First-principles data

Calculations on Zr4Zn2O (C2/m) with DFT-PBEsol yield a V/N of 17.1 Å^3/atom.
With DFT (r2SCAN), we obtain for LaTi2N2 (Immm) a V/N of 15.3 Å^3/atom.